Crystal & Space group & Case & Functional & Remark & Result \\
\hline
dissociation of adsorbed Ir(CH2CHCH2)2 into adsorbed Ir(CH2CHCH2)(CH2CCH2) and an adsorbed H atom on Si-terminated IrSi(011) (axes b < a < c) & - & - & rev-vdW-DF2 & - & C-H distance in the transition state (breaking bond) 1.54 Å; magnitude of the transition state's imaginary frequency (rigid slab) 797 cm-1; net Bader charge on the adsorbate in the transition state -1.33 e; zero-point correction to the forward barrier -0.16 eV \\
tetragonal (P42/nmc) ZrO2 with Lu on 12.5% of the cation sites and Nb on 12.5% of the cation sites & - & stress-free, one quasi-random Zr24Lu4Nb4O64 cell & DFT-LDA & not checked against measurements & theoretical band gap (counting any defect levels) 3.01 eV \\
gaseous RuH2(CO)3 & - & name: tricarbonyldihydridoruthenium & ωB97M-V//ωB97X-D3(BJ) & - & Ru 4d share of the orbital emptied by vertical ionization 88 %; O 2p share of the orbital emptied by vertical ionization 6 %; root-mean-square radius of the orbital emptied by vertical ionization 1.3 Å \\
β-Si3N4 & - & B replacing Si complexed with P replacing Si, charge +1, spin 1/2, about C1 symmetry, nucleus: N with 1 B at 1.71 Å and 2 Si at 1.82 Å, with the most spin & r²SCAN on HSE06 geometries & in a test radical the isotropic part was over 25% off the all-electron value & isotropic ¹⁴N hyperfine coupling a 48.6 MHz; axial ¹⁴N hyperfine coupling b (A∥ = a + 2b) 33.7 MHz \\
hydroxylated α-Al2O3(0001) slab carrying 15.3 bridging OH groups per square nanometer of surface & - & F atom (bonded to Zr) of intact adsorbed ZrF4, surface coverage 0.73 nm⁻² & r²SCAN ΔSCF on r²SCAN+rVV10 geometries & its lab check passed, but had no case like this & core-level F 1s binding energy (from the vacuum level of the adsorbate-free surface, calibrated to one measured line) 687.67 eV \\
B1 MgO & - & Hg replacing Mg, lowest-energy configuration for each charge state & HSE06 hybrid DFT & the supercell may bias an open shell's anisotropy; not checked against measurements & lowest principal value of the elastic dipole (positive if it expands the crystal) (charge +1, Fermi level at the valence band top) 8.9 eV; middle principal value of the elastic dipole (positive if it expands the crystal) (charge +1, Fermi level at the valence band top) 8.9 eV; highest principal value of the elastic dipole (positive if it expands the crystal) (charge +1, Fermi level at the valence band top) 15.6 eV \\
InGaZnO4 & P2/m & Mg on Zn's site next to interstitial H, Ga and Zn ordered in rows, charge +1, atom: Mg with 5 O at 1.94 to 2.16 Å, part of the defect & PBEsol ΔSCF on r²SCAN geometries & such values missed their lab check, which had only other elements; the frozen core may make Mg's shifts 10 to 20% too large & core-level Mg 2p binding-energy shift (relative to Mg on Zn's site at charge 0) 0.62 eV \\
gaseous Ta(NtBu)H2 & - & name: (tert-butylimido)dihydridotantalum & ωB97M-V//ωB97X-D3(BJ) & a ground state's spin is unsure; spin-contaminated & change in the anion's energy on relaxing from the neutral's geometry -0.23 eV \\
superlattice of alternating (111) layers of rock-salt MgO and BeO & - & 2 and 1 cation planes in turn, stress-free, space group Pc, pseudocubic axes a ≤ b ≤ c & r²SCAN+rVV10 & not checked against measurements; the rock-salt cell is probably only metastable; the rock-salt cell is far from its ideal form; functionals give different space groups & mean polar displacement of Mg along a 0.117 Å; mean polar displacement of Mg along b 0.117 Å; mean polar displacement of Mg along c 0.093 Å; ionic polarization from formal charges 45.9 μC/cm² \\
zinc-blende ZnTe & - & H interstitial complexed with a H interstitial, lowest-energy configuration for each charge state & r2SCAN meta-GGA & not checked against measurements & lowest principal value of the elastic dipole (positive if it expands the crystal) (charge 0) 1.8 eV; middle principal value of the elastic dipole (positive if it expands the crystal) (charge 0) 2.1 eV; highest principal value of the elastic dipole (positive if it expands the crystal) (charge 0) 2.1 eV \\
bare NiSi(010) surface, indexed in Pnma with b as the shortest axis & - & reaction [C4H9S]* + HfCl4 → Cl* + [C4H9S]HfCl3 at a full inhibitor layer of butanethiol (bound by BuSH → C4H9S* + H*; 4.4 per nm²), less one molecule per cell,, supercell area 1.13 nm², p_gas = 10 Pa & transition-state theory on rev-vdW-DF2//r²SCAN+rVV10 & not checked against measurements; from a constrained structure, not a true saddle; the reference layer relaxed to a lower form; the slab has a lower form; with estimated vibrations & Arrhenius activation energy of the reaction from the adsorbed state (250 °C) 0.58 eV; log10 of the rate constant of the reaction from the adsorbed state in s⁻¹ (250 °C) 7.5; log10 of the reaction probability per collision (250 °C) -7.4 \\
elementary step C2H4_ad → 2 CH2_ad on Si-terminated TaSi2(10-12) & - & - & r²SCAN+rVV10//rev-vdW-DF2 & the same calculation in rev-vdW-DF2 missed its lab check; the surface itself rearranges & activation barrier from the adsorbed reactant 1.04 eV; energy of the transition state relative to the gas-phase reactant -0.24 eV \\